Simulation summary

clean Ru(0001), reaction HfCp(NMe2)3 → Hf(C5H5)(NMe2)2* + NMe2* (HfCp(NMe2)3 = (cyclopentadienyl)tris(dimethylamido)hafnium) at a full inhibitor layer of benzenethiol (bound by PhSH → C6H5* + S* + ½ H2; 1.9 per nm²), 1.57 nm² periodic slab model by optB88-vdW//r2SCAN+rVV10 (remark: not checked against measurements; the inhibitors move aside, over an unknown barrier) -> E(adsorbed products) − E(separated reactants) -0.35 eV
amorphous SiO2 with 4.1 OH per 100 Å² of surface, reaction [C3H8Si]H* + RuO4 → [C3H8Si]ORuO2(OH)* at a full inhibitor layer of (dimethylamino)trimethylsilane (bound by SiMe3(NMe2) + H* → SiC3H9* + C2H7N; 2.8 per nm²), 1.45 nm² periodic slab model by HSE06-D3(BJ)//r2SCAN+rVV10 (remark: not checked against measurements; one patch of a glass that a learned potential made; the slab has a lower form) -> E(adsorbed products) − E(separated reactants) -1.50 eV
SiH4(ads) → SiH3(ads) + H(ads) on the Mo(110) surface by optB88-vdW//rev-vdW-DF2 (remark: not checked against measurements) -> reaction energy at infinite separation of the adsorbed species -0.36 eV
elementary step SiH2N(CH3)2* → SiHN(CH3)2* + H* at the Co/Si-terminated (100) surface of CoSi by optB88-vdW//rev-vdW-DF2 (remark: not checked against measurements) -> reaction energy at infinite separation of the adsorbed species 0.31 eV
CCO(ads) → C2(ads) + O(ads) on the Rh(111) surface by optB88-vdW//rev-vdW-DF2 (remark: not checked against measurements) -> reaction energy at infinite separation of the adsorbed species 1.03 eV
cyclo[C(CH2CH3)CH2CH2CH2CH2]* + * → cyclo[C(CH2CH3)CH2CH2CH2CH]* + H* over Ir(111) by rev-vdW-DF2 (remark: not checked against measurements) -> reaction energy at infinite separation of the adsorbed species -0.50 eV
amorphous HfO2 with 6.7 OH per nm², reaction Hf(NEtMe)4 → HfC12H32N4(H)* (in which the surface's O-H bond parts, with what it took from the surface in brackets; Hf(NEtMe)4 = tetrakis(ethylmethylamido)hafnium) at a full inhibitor layer of acetylacetone (enol) (bound by Hacac + OH* → C5H7O2* + H2O; 3.3 per nm²), less one molecule per cell,, 1.19 nm² cell by r2SCAN+rVV10 (remark: not checked against measurements; a product has no bond to the surface, and might desorb; one patch of a glass that a learned potential made) -> E(adsorbed products) − E(separated reactants) 0.07 eV
clean W(110), reaction MoF6 → MoF4* + F* + F* (in which further bonds part too), 1.13 nm² periodic slab model by rev-vdW-DF2//r2SCAN+rVV10 (remark: not checked against measurements; other bonds change too) -> reaction energy to the adsorbed products relative to the separated reactants (annealed surface) -4.99 eV
COOH* dissociation to CO2* and H* on NiSi(010) with mixed Ni/Si termination (indexed with b < a < c) by r2SCAN+rVV10//rev-vdW-DF2 (remark: not checked against measurements) -> reaction energy at infinite separation of the adsorbed species -0.59 eV
the reaction Rh(CH3NC(CH3)NCH2)(CO)2* → Rh(CO)2* + CH3NC(CH3)NCH2* on Al/Rh-terminated RhAl(110) by rev-vdW-DF2 (remark: this method puts whole depositions too far uphill) -> reaction energy at infinite separation of the adsorbed species -0.69 eV
formation of Ta(HCl)NCl3* from Ta(NH)Cl4* on the N-terminated (10-11) facet of ε-phase TaN by optB88-vdW//rev-vdW-DF2 (remark: this method puts whole depositions too far uphill; a bond is so stretched that an adsorbate may be little more than its pieces) -> reaction energy at infinite separation of the adsorbed species 1.20 eV
reaction Al(CH3CH(CH2)CH3)2(CH2CHCH2)* → Al(CH3CH(CH2)CH3)(CH2CHCH2)* + CH3CH(CH2)CH3* on Al/Ni-terminated NiAl(110) by r2SCAN+rVV10//rev-vdW-DF2 (remark: this method puts whole depositions too far uphill) -> reaction energy at infinite separation of the adsorbed species 0.02 eV
the reaction CHNH* → CNH* + H* on Si/Ti-terminated C54-TiSi2(131) (axes a < b < c) by rev-vdW-DF2 (remark: not checked against measurements) -> reaction energy at infinite separation of the adsorbed species 0.46 eV
otherwise H-covered Si(001)-2×1, reaction BH2* + H* → BH* + H2(g) (elimination from an adsorbed fragment; the group's H leaves with the other site's H) at the two atoms of one dimer (Si-BH2 and Si-H), 2.36 nm² cell by RPBE//r2SCAN+rVV10 (remark: not checked against measurements) -> reaction energy to the separated products at the best site found 1.30 eV
clean TiN(100) surface, reaction MoCl5 → MoCl4* + Cl* at a full inhibitor layer of trichloro(propyl)silane (bound by Si(nPr)Cl3 → SiC3H7Cl2* + Cl*; 1.7 per nm²), less one molecule per cell,, 1.78 nm² periodic slab model by r2SCAN+rVV10 (remark: not checked against measurements; its electronic state is in doubt) -> E(adsorbed products) − E(separated reactants) -5.71 eV
*CH3CHCH3 → *CH3CCH3 + *H on Al3Ti(110) (Al-terminated) by r2SCAN+rVV10//rev-vdW-DF2 (remark: not checked against measurements) -> reaction energy at infinite separation of the adsorbed species 0.47 eV